First-principles data

Heusler HfPd2Sn, ε_biax = -1.6% in the (001) plane; hybrid DFT (HSE06); volume 17.6 Å³ per atom
InMg4Pd3 (space group P4/mmm), using the Mg4Ag3In cell parameters; DFT (r2SCAN); mean distance to the nearest neighbour 2.867 Å; mean distance from the Pd site to its first shell of neighbours 2.981 Å
Ge4IrRu (space group P4/mmm); RPA@r2SCAN; energy of formation -0.03 eV per atom
AsTiZr (space group I4/mmm), at 5 GPa; DFT (r2SCAN); lattice constant a 3.736 Å; lattice constant c 14.73 Å; density 6.915 g/cm³; mean distance to the nearest neighbour 2.684 Å; shortest distance from As to its first shell of neighbours 2.667 Å; longest distance from As to its first shell of neighbours 2.819 Å [expt.: AsTiZr (La2Sb type, I4/mmm) at ambient pressure: a = 3.793, c = 14.802 Å]
Ir2VW (space group Cmmm); hybrid DFT (HSE06) (remark: without LO-TO splitting); top optical phonon 234 cm⁻¹
Ti3Zr3Au2 (space group R32); DFT-PBEsol; lowest optical phonon at the zone centre (negative if imaginary) 95.91 cm⁻¹; resistivity from phonons at 300 K (in the basal plane) 41.99 μΩ cm; resistivity from phonons at 300 K (along c) 41.88 μΩ cm; electron-phonon coupling constant λ 0.434; electrons' mean free path at 300 K 3.723 nm
BiLi2Rb (space group R3m), using the RbLi2Sb cell parameters; WC; density of states within about 0.2 eV of the Fermi level 0.053 states/eV per atom
AlZnZr2 (space group Cmmm); MS-PBEl; volume 18.8 Å³ per atom